Calculated properties

crystal & space group & system & method & remark & result & experimental value \\
\hline
Ba2TiSnO6 & Fm-3m & at 6 GPa & MS1 & - & volume 13 Å³/atom & - \\
rutile SnO2 & P42/mnm & -1% uniaxial strain along [001] & r2SCAN & without LO-TO splitting & top optical phonon 767 cm-1 & unstrained SnO2 (rutile, P42/mnm): highest zone-centre phonon 782 cm⁻¹ (single crystal, B2g, Raman active) \\
Sr6AuN & C2/m & - & r2SCAN+D3(BJ) & - & volume 39 Å³/atom & - \\
Sb2GaP3 & R3 & - & OFR2 & - & energy of formation 0.2 eV/atom & - \\
Ba3Lu2Se6 & I4/mmm & - & r2SCAN & without LO-TO splitting & top optical phonon 236 cm-1 & - \\
MgZn4S3Se2 & R3m & - & PBEsol & - & elastic constant C13 41.15 GPa; elastic constant C33 126.5 GPa; elastic constant C44 21.42 GPa; Poisson's ratio (Hill average) 0.323; longitudinal speed of sound in a polycrystal 4.933 km/s; transverse speed of sound in a polycrystal 2.524 km/s & - \\
InPS3Se & P1 & -3% uniaxial strain along [001] & PBEsol & - & volume 24 Å³/atom & - \\
SrSi2 & P63mc & on the lattice of BaSi2 & r2SCAN & doubtful & Drude plasma energy (along c) 1.889 eV; resistivity times mean free path, ρλ (along c) 99.67 10⁻¹⁶ Ω m² & - \\
Al4As3Bi & Amm2 & - & PBEsol & - & bulk modulus 62 GPa & - \\
SrIrAl4Si2 & P4/mmm & - & PBEsol & - & density of states within about 0.2 eV of the Fermi level 0.227 states/eV per atom; shear modulus (Hill average) 56.12 GPa; Young's modulus (Hill average) 141.4 GPa; elastic constant C11 168.8 GPa; elastic constant C12 58.41 GPa; elastic constant C13 65.33 GPa & - \\
RePd2PtO6 & Cmmm & - & PBEsol & - & lowest optical phonon at the zone centre (negative if imaginary) 75.84 cm⁻¹ & - \\
OsP4 & C2221 & - & HSE06 & - & calculated band gap 1.4 eV & OsP4 (r, CdP4 type, P21/c): band gap 0.4 eV (powder, 300 to 500 K, thermal gap, twice the resistivity activation energy, resistivity vs temperature) \\
TaVGe2Si2 & Amm2 & - & PBEsol & - & longitudinal speed of sound in a polycrystal 6.401 km/s; transverse speed of sound in a polycrystal 3.942 km/s; elastic Debye temperature 532.8 K & - \\
TiRuNiZn & Pmmm & - & PBEsol & - & Poisson's ratio (Hill average) 0.327; longitudinal speed of sound in a polycrystal 5.898 km/s; transverse speed of sound in a polycrystal 2.990 km/s; elastic Debye temperature 426.5 K & - \\
BeCd2STe2 & I-4m2 & - & rSCAN & - & hole mass (harmonic mean over directions) 0.293 m_e & - \\
TaV2Ru3Co3Pt3 & P-1 & - & HSE06 & - & calculated band gap 0.0 eV & - \\
Sr2PdAuN & P4/mmm & - & PBEsol & - & longitudinal speed of sound in a polycrystal 3.901 km/s; transverse speed of sound in a polycrystal 2.161 km/s; elastic Debye temperature 257.3 K & - \\
KAsF4 & C2 & +1.5% biaxial strain in the (001) plane, other dimensions held & r2SCAN & - & calculated smallest direct gap 5.408 eV & - \\
LaMg6In2 & P4/mmm & - & r2SCAN & - & lowest optical phonon at the zone centre (negative if imaginary) 61.45 cm⁻¹ & - \\
Mg4O3F2 & C2/m & - & r2SCAN & - & energy of formation -3.2 eV/atom & - \\
IrPt2 & P-3m1 & - & r2SCAN & - & density of states within about 0.2 eV of the Fermi level 1.449 states/eV per atom; mean Fermi velocity 4.058 10⁵ m/s; shear modulus (Hill average) 106.3 GPa; Young's modulus (Hill average) 285.7 GPa; elastic constant C11 436.3 GPa; elastic constant C12 251.5 GPa & - \\
L12 ZrPt3 & Pm-3m & - & PBEsol & - & density of states within about 0.2 eV of the Fermi level 0.151 states/eV per atom; mean Fermi velocity 3.950 10⁵ m/s & - \\
CdInGaSe2Te2 & C2 & +2.4% uniaxial strain along [001], other dimensions held & r2SCAN & - & lowest optical phonon at the zone centre (negative if imaginary) 49.50 cm⁻¹; mean electronic relative permittivity 7.281; long-wavelength refractive index (mean over directions) 2.698 & - \\
Al3P2As & Pmn21 & - & PBEsol & doubtful & static permittivity 11 & - \\